Computed values

Task: estimate the PBEsol result for Ca3FeNb2O9 (P-3m1).
Answer: density 4.573 g/cm³, mean distance to the nearest neighbour 2.107 Å, lattice constant a 5.566 Å, lattice constant c 6.847 Å and mean distance from the Ca site to its 12 nearest neighbours 2.788 Å

Q: What does r2SCAN give for ZrSnO4 (I-4m2)?
A: The theoretical band gap is 3.90 eV.

Task: estimate the GFN1-xTB (tight binding) result for SnGeSi (P3m1) (+1% (0001) biaxial strain) (remark: without LO-TO splitting).
Answer: highest zone-center phonon 437 cm⁻¹

Q: What does HSE06 give for Ga2Al3O8 (C2/m)?
A: The density of states within about 0.4 eV of the Fermi level is 0.285 states/eV per atom, the shear modulus (Hill average) is 85.23 GPa, the Young's modulus (Hill average) is 222.8 GPa, the Poisson's ratio (Hill average) is 0.307, the longitudinal speed of sound in a polycrystal is 8.172 km/s and the transverse speed of sound in a polycrystal is 4.314 km/s.

Q: What does HSE06 give for Mo2TiSi3 (Amm2) (under uniaxial strain of +1.5% in the [010] direction, other dimensions fixed)?
A: The theoretical band gap is 0.00 eV.

Q: What does PBEsol give for CsRbLi2I4 (Imm2) (-1% (100) biaxial strain)?
A: The volume is 39.2 Å³ per atom.

Q: What does PBEsol give for Rb2LaBiTe3S (Pm)?
A: The static dielectric constant is 21.4.

Task: estimate the CHGNet 0.3.0 (machine-learned potential) result for Zn2SeTe (P-4m2) (+1.5% axial strain in the [001] direction).
Answer: volume 26.6 Å³ per atom

Q: What does LDA give for BaScSi (P4/nmm)?
A: The volume is 27.1 Å³ per atom.

Task: estimate the PBEsol result for MgZn6O7 (Imm2).
Answer: bulk modulus 141 GPa

Task: estimate the r2SCAN+D3(BJ) result for W2C3 (P6_3/mmc) (constrained to the W2N3 lattice) (remark: without LO-TO splitting).
Answer: highest zone-center phonon 740 cm⁻¹

Task: estimate the r2SCAN-L result for Co2HfGa (P4/mmm).
Answer: volume 13.5 Å³ per atom

Task: estimate the LDA result for YZnGa5 (P4/mmm).
Answer: formation energy -0.30 eV per atom

Q: What does PBEsol give for Rb2K2BeAsP (R3m) (remark: doubtful)?
A: The static dielectric constant is 8.5.

Q: What does r2SCAN give for TiN (+1.2% (111) biaxial strain)?
A: The theoretical band gap is 0.00 eV.
Experiment gives unstrained TiN (rock-salt (B1), Fm-3m) a band gap of 0 eV (a metal, no gap).

Task: estimate the PBEsol result for Al3PBiSb (P3m1).
Answer: theoretical band gap 0.00 eV

Q: What does PBEsol give for V4GaSiN2 (P-6m2)?
A: The density of states within about 0.2 eV of the Fermi level is 0.833 states/eV per atom, the shear modulus (Hill average) is 108.8 GPa, the Young's modulus (Hill average) is 277.0 GPa, the elastic constant C11 is 305.2 GPa, the elastic constant C12 is 113.0 GPa and the elastic constant C13 is 167.2 GPa.

Task: estimate the PET-MAD-S 1.6 (machine-learned potential) result for TiSi3C4 (R3m) (at p = 8 GPa).
Answer: volume 10.6 Å³ per atom

Task: estimate the HSE06 result for MgAg3 (P6_3/mmc).
Answer: density of states within about 0.2 eV of the Fermi level 0.192 states/eV per atom

Q: What does PBEsol give for Li4Mg3ZnAs4 (P-43m) (remark: doubtful)?
A: The mean electronic relative permittivity is 8.990, the mean lattice thermal conductivity at 300 K is 5.318 W/(m K), the mean lattice thermal conductivity at 300 K with a single isotope of each element is 5.426 W/(m K) and the long-wavelength refractive index (mean over directions) is 2.998.

Task: estimate the PBEsol result for LiBaAgVSe4 (I-4).
Answer: volume 25.0 Å³ per atom

Task: estimate the PBEsol result for CsI2 (C2/m) (remark: without LO-TO splitting).
Answer: highest zone-center phonon 160 cm⁻¹

Q: What does r2SCAN give for CsNaLiLaI6 (R3)?
A: The theoretical band gap is 3.40 eV.

Task: estimate the r2SCAN result for Ti4Co7Ni (P2/m).
Answer: volume 11.9 Å³ per atom